Computed values

[r²SCAN] NaBaCdSb in F-43m, No. 216: bulk modulus K = 26 GPa
[r²SCAN] NbCu7 in Fm-3m, No. 225: formation enthalpy = 0.2 eV atom⁻¹
[revTPSS] Au5Sn in R32, No. 155: N(E) within ~0.2 eV of EF = 0.265 states/eV per atom
[r2SCAN+D3(BJ)] hafnium ditelluride in P6_3mc, No. 186, +1.6% biaxial strain parallel to (0001) (remark: doubtful: the gap is so narrow that the bands may be crossed or inverted): theoretical lowest direct band-gap energy E_dir = 0.825 eV